Calculated properties

| formula | system | method | shortest Ce–O_lig distance [Å] | longest Ce–O ligand donor-atom distance [Å] | shortest cerium–water bond length [Å] | longest Ce–OH2 bond length [Å] |
|---|---|---|---|---|---|---|
| [Ce(H3SiO4)2(H2O)6]⁺ cation in water | square antiprismatic, doublet, ligand bound by 2 O, protonated at O ×6; ligand, in any protonation state: silicate | B3LYP-D4/C-PCM with no outer waters | 2.314 | 2.340 | 2.607 | 2.801 |